DFT-PBEsol predicts that tetragonal AlTiSc2O6 [P4/mmm] has an average DOS within approximately ±0.2 eV of the Fermi level of 0.427 states/eV per atom.

MACE-MPA-0 (machine-learned potential) gives orthorhombic In4P3As [Amm2] (uniaxial [001] strain of -1%) an E(ε) − E(0) of 0.386 meV per atom and a longitudinal stress in uniaxial tension (+) or compression (−) of -0.439 GPa.

DFT-PBE predicts that Na2PbSnO4 [P-6m2] (at 2.5 GPa) has a volume of 16.0 A^3/atom.

DFT-HSE06 predicts that tetragonal VTiO4 [I-4m2] (relaxed from F222) has a calculated energy gap of 0.00 eV.

PET-MAD-S 1.6 (machine-learned potential) gives tetragonal ZnGeSi2P4 [I-4] (remark: doubtful: it relaxed to a cell whose proportions differ from the given one's by over 8%) a volume of 19.3 A^3/atom.

DFT (LDA) predicts that monoclinic TiSc4N4P [Cm] (-3% biaxial strain parallel to (100)) has an average DOS within approximately ±0.2 eV of the Fermi level of 0.209 states/eV per atom.

PET-OMAD-S (machine-learned potential) gives rhombohedral BAlAsSb [R3m] (remark: without LO-TO splitting) a highest Γ-point phonon frequency of 537 1/cm.

DFT-PBE predicts that β-niobium subnitride (+2.4% biaxial strain parallel to (0001)) has an average DOS within approximately ±0.2 eV of the Fermi level of 0.416 states/eV per atom.

DFT-PBEsol gives orthorhombic Ni3Ru3WTi [Pmm2] a volume of 12.7 A^3/atom.

DFT-r2SCAN predicts that orthorhombic AlGaAg2S4 [Ama2] (remark: doubtful: it includes the strain energy of another functional's geometry) has a total energy with respect to the I-4-ordered phase of 104.0 meV per atom.

DFT-PBE gives tetragonal Al3Li3N2F6 [P-4m2] (P = 8 GPa) a volume of 8.7 A^3/atom.

DFT-PBE gives tetragonal PbCdS2 [P4/mmm] (P = 2 GPa) an average DOS within approximately ±0.2 eV of the Fermi level of 0.131 states/eV per atom.